Calculated properties

an unsupported 4-cation-layer slab model of the rutile (P42/mnm) SnO2 (110) surface (2×1 cell, with 2 × (O replaced by 2 F) on each face per 43 Å² cell) was studied in r2SCAN+rVV10 (remark: not checked against measurements), where its tensile (+) or compressive (−) surface stress along the cell's 6.40 Å axis equals -0.77 N/m, its surface stress in the in-plane direction orthogonal to the 6.40 Å edge of the surface cell (positive values tensile) equals 1.85 N/m and its magnitude of the surface stress f_xy (x along the 6.40 Å cell edge) equals 0.00 N/m.